We ran DFT (PBE) on Co3Fe5 (Cmmm) and found that its longest Fe bond length in the first coordination shell is 2.473 Å. We ran rev-vdW-DF2 on FeCrCl4 (Cm) ((001)-plane biaxial strain: +2.4%) and found that its longest Fe bond length in the first coordination shell is 2.531 Å and its strain perpendicular to the (001) plane is -1.780 %. When Fe3Mo3ZrSi6 (Cmm2) (under an applied pressure of 5 GPa) is calculated with DFT (PBE) (remark: not the ground state), the longest Fe bond length in the first coordination shell is 2.684 Å and the relative volume change is -2.661 %. When MnP-type FeP (Pnma) is calculated with DFT (PBEsol), the longest Fe bond length in the first coordination shell is 2.316 Å. We ran DFT (PBEsol) on NiFeB (Fmmm) (-1.5% [001] uniaxial strain) and found that its longest Fe bond length in the first coordination shell is 2.664 Å and its average lateral strain is 0.513 %. When Ni3PtFe4 (C2/m) ((001)-plane biaxial strain: +0.5%) is calculated with DFT (PBE), the longest Fe bond length in the first coordination shell is 2.668 Å and the strain perpendicular to the (001) plane is -0.531 %. When Fe2MoB4 (Immm) ((100)-plane biaxial strain: +1.5%) is calculated with DFT (PBE), the longest Fe bond length in the first coordination shell is 2.191 Å and the strain perpendicular to the (100) plane is -1.041 %. When CoFe2Mn (Cmmm) ((100)-plane biaxial strain: +1.5%) is calculated with DFT (PBEsol), the longest Fe bond length in the first coordination shell is 2.431 Å and the strain perpendicular to the (100) plane is -1.597 %. When MgFeCr4O8 (Imm2) (-1.5% uniaxial strain along [100]) is calculated with DFT (PBE), the longest Fe bond length in the first coordination shell is 1.979 Å and the average lateral strain is 0.513 %. When FePtPdNi (Pmmm) is calculated with DFT (PBEsol), the longest Fe bond length in the first coordination shell is 2.685 Å. When CoFe5B6 (Amm2) ((100)-plane biaxial strain: +1.2%) is calculated with DFT (PBE), the longest Fe bond length in the first coordination shell is 2.176 Å and the strain perpendicular to the (100) plane is -1.171 %. When iron digermanide (Fmmm) is calculated with DFT (PBEsol), the longest Fe bond length in the first coordination shell is 2.517 Å. When FeTeSe (Pmn21) (-1.5% uniaxial strain along [010]) is calculated with DFT (PBEsol), the longest Fe bond length in the first coordination shell is 2.474 Å and the average lateral strain is 0.374 %. When FeSbAs (Pmn2_1) ((001)-plane biaxial strain: +1%) is calculated with DFT (PBE), the longest Fe bond length in the first coordination shell is 2.606 Å and the strain perpendicular to the (001) plane is -0.332 %. When FeRuBi2O6 (C2/m) (under an applied pressure of 1.5 GPa) is calculated with DFT (r2SCAN), the longest Fe bond length in the first coordination shell is 2.000 Å and the relative volume change is -1.096 %. We ran DFT (PBEsol) on Fe3Co (Cmmm) (-0.8% uniaxial strain along [100]) and found that its longest Fe bond length in the first coordination shell is 2.431 Å and its average lateral strain is 0.276 %. We ran DFT (PBE) on Ni4Fe3 (C2/m) ((100)-plane biaxial strain: -2%) and found that its longest Fe bond length in the first coordination shell is 2.594 Å and its strain perpendicular to the (100) plane is 1.988 %. We ran DFT (PBE) on Ni7Co2Fe2Mn (Pmmm) ((001)-plane biaxial strain: -1%) and found that its longest Fe bond length in the first coordination shell is 2.531 Å and its strain perpendicular to the (001) plane is 1.193 %. We ran DFT (PBEsol) on CuFeV2O7 (C2) (+0.8% biaxial strain in the (010) plane) and found that its longest Fe bond length in the first coordination shell is 2.044 Å and its strain perpendicular to the (010) plane is -0.993 %. We ran DFT (PBEsol) on Fe3Co3Ni2 (Pmmm) (at 2 GPa) and found that its longest Fe bond length in the first coordination shell is 2.506 Å and its relative volume change is -0.910 %. When iron monoboride (Pnma) (-0.5% [001] uniaxial strain) is calculated with DFT (PBEsol), the longest Fe bond length in the first coordination shell is 2.126 Å and the average lateral strain is 0.155 %. When FeMgF4 (Cmmm) (-2.25% [001] uniaxial strain) is calculated with DFT (PBEsol), the longest Fe bond length in the first coordination shell is 2.081 Å and the average lateral strain is 0.756 %. When Fe3CoPt4Ni4 (Pmm2) (+2% uniaxial strain along [100]) is calculated with DFT (PBE), the longest Fe bond length in the first coordination shell is 2.736 Å and the average lateral strain is -0.706 %. When CoFeLu2C2 (Pmmm) ((100)-plane biaxial strain: +1.2%) is calculated with DFT (PBEsol), the longest Fe bond length in the first coordination shell is 1.823 Å and the strain perpendicular to the (100) plane is -0.332 %. We ran DFT (PBE) on Pd3Co5Fe8 (Cmm2) ((001)-plane biaxial strain: -1.5%) and found that its longest Fe bond length in the first coordination shell is 3.062 Å and its strain perpendicular to the (001) plane is 1.519 %. When FeRu (Cmmm) (under an applied pressure of 12 GPa) is calculated with DFT (PBE), the longest Fe bond length in the first coordination shell is 2.991 Å and the relative volume change is -5.036 %. We ran DFT (PBE) on goethite (HFeO2) (+1.5% [100] uniaxial strain) and found that its longest Fe bond length in the first coordination shell is 2.189 Å and its average lateral strain is -0.413 %. When Fe2Co (Fmmm) ((001)-plane biaxial strain: -2%) is calculated with DFT (PBE), the longest Fe bond length in the first coordination shell is 2.485 Å and the strain perpendicular to the (001) plane is 1.362 %. When PdCoFe2 (Cmmm) ((010)-plane biaxial strain: +1%) is calculated with DFT (PBEsol), the longest Fe bond length in the first coordination shell is 2.791 Å and the strain perpendicular to the (010) plane is -1.688 %. We ran DFT (PBEsol) on Fe3Co7 (Amm2) (+1% biaxial strain in the (001) plane) and found that its longest Fe bond length in the first coordination shell is 2.500 Å and its strain perpendicular to the (001) plane is -0.893 %. We ran DFT (PBEsol) on Fe2PtPdNi4 (Pmmm) (-1% biaxial strain in the (001) plane) and found that its longest Fe bond length in the first coordination shell is 2.570 Å and its strain perpendicular to the (001) plane is 1.125 %. We ran DFT (PBEsol) on PtCo3Fe4 (Cmmm) (+2% [010] uniaxial strain) and found that its longest Fe bond length in the first coordination shell is 2.819 Å and its average lateral strain is -0.682 %.